At the hybrid DFT (HSE06) level, CaF$_3$Tl (space group Pm$\bar{3}$m) shows a calculated direct band gap of 5.816 eV and an optical transition energy (median) of 9.566 eV. At the OFR2 level, Al$_3$PdSr (space group I4mm) shows an E$_f$ of -0.55 eV/atom. According to DFT (r2SCAN), Al$_5$PdY (space group P4/mmm) (-0.5% uniaxial strain along [100]) has a DOS near E$_F$ (about ±0.2 eV) of 0.288 states/eV per atom, a strain energy of 0.270 meV/atom and a tension-positive uniaxial stress of -0.963 GPa. According to PET-OMAD-S (machine-learned potential), In6AlAs7 (space group R3m) has a volume per atom of 27.5 Å3/atom.